Calculations on the (331) surface of CaAuBi (space group F-43m) with r2SCAN yield a surface energy γ of 0.77 J/m². Calculations on the (001) face of orthorhombic TlCl3 (space group Cmcm, orthorhombic) with r²SCAN+rVV10 (remark: perhaps lowered by a distortion) yield a surface energy γ of 0.12 J/m². Calculations on the (100) face of C15 LuRh2 (space group Fd-3m, cubic) (alternative termination) with PBE yield a surface energy γ of 1.93 J/m². With r2SCAN, we obtain for the (11-21) face of trigonal ScTi10As12 (space group P31m, trigonal) a surface energy γ of 1.14 J/m². With PBE, we obtain for the (0001) face of rhombohedral BaThIr7 (space group R-3m, rhombohedral) a surface energy γ of 0.73 J/m². Calculations on the (0001) face of hexagonal CsY2Te3 (space group P-6m2, hexagonal) (alternative termination) with PBE yield a surface energy γ of 0.41 J/m². Calculations on the (001) face of tetragonal CaRh2As2 (space group I4/mmm, tetragonal) with PBE yield a surface energy γ of 0.56 J/m². With r²SCAN+rVV10, we obtain for the (010) face of monoclinic CsCu(OH)2 (space group P21/c, monoclinic) a surface energy γ of 0.26 J/m². With r2SCAN, we obtain for the (110) surface of La2ON (space group P4/mmm) a surface energy γ of 0.82 J/m². Calculations on the (0001) face of rhombohedral Na2Pd3Ge (space group R-3m, rhombohedral) with r²SCAN+rVV10 yield a surface energy γ of 1.16 J/m². With PBE, we obtain for the (01-12) face of trigonal YNb2CN2 (space group P-3m1, trigonal) a surface energy γ of 1.20 J/m². With PBE, we obtain for the (11-20) surface of RbAuTe (space group P63/mmc) a surface energy γ of 0.18 J/m².